First-principles data

PBEsol gives Sc5Ga2C3 in R-3m an average volume per atom of 16.1 Å3/atom. N12 gives Cu2HgSnSeTe3 in Cm an electronic density of states near the Fermi level (within about 0.2 eV) of 0.075 states/eV per atom. r²SCAN+rVV10 gives ordered Ga0.5Al0.5Se in P-6m2 (biaxially strained by -3% in the (0001) plane) a mh* (harmonic average over directions) of 0.435 m_0, a median energy of optical excitations of 5.490 eV, an E_strain of 18.36 meV/atom and an average in-plane normal stress (+ tensile, − compressive) of -4.151 GPa. PBEsol gives CuZnO2 in P3m1 (uniaxial strain ∥ [1-100]: -2%) an electronic density of states near the Fermi level (within about 0.2 eV) of 0.655 states/eV per atom, an average vF of 2.215 10⁵ m/s and an E_strain of 1.499 meV/atom.